Computed values

| Crystal | Symmetry | System | Theory | Result | experiment |
|---|---|---|---|---|---|
| CuIn2AsTe2 | I-4m2 | neutral copper vacancy defect, Cu-rich | r2SCAN+rVV10 | formation energy 0.27 eV | - |
| Ga2SiTe | I-42d | - | DFT (r2SCAN) | shear modulus 36 GPa; Young's modulus 89 GPa | - |
| Tl2HfO3 | P21/m | - | hybrid DFT (HSE06) | calculated band gap 2.78 eV | - |
| ordered Hf0.5Ti0.5W2 | F-43m | - | DFT (r2SCAN) | density 15.10 g/cm³; cohesive energy 7.23 eV/atom; states at Fermi level 0.36 per eV per atom | - |
| TiRu4Al3 | Im-3m | - | DFT (r2SCAN) | volume 13.5 Å³ per atom | - |
| Sc3TlB | Pm-3m | - | DFT (r2SCAN) | net magnetic moment 0.00 μB per atom | - |
| Ga2BiTe | P-3m1 | - | r2SCAN+rVV10 | net magnetic moment 0.00 μB per atom | - |
| sulvanite-type copper tantalum sulfide | - | - | DFT (r2SCAN) | volume 20.7 Å³ per atom | - |
| Ca2GeO4 | Pnma | (010) surface | band alignment in G0W0 (on r2SCAN's bands) | ionisation energy by G0W0 7.58 eV; electron affinity by G0W0 1.05 eV | - |
| lutetium oxysulfide | P-3m1 | - | r2SCAN+rVV10 | density 8.96 g/cm³; energy above competing phases -104 meV/atom; cohesive energy 7.06 eV/atom | density = 8.9 g/cm³ |
| Y3Rh2Au3 | P-62m | - | DFT (r2SCAN) | net magnetic moment 0.00 μB per atom | - |
| spinel MgRh2O4 | Fd-3m | (100) surface | DFT (r2SCAN) | surface energy 1.66 J/m² | - |